DFT results

crystal & symmetry & functional & formation energy [eV/atom] \\
\hline
K6MgO4 & P63mc & DFT-r2SCAN & -1.51 \\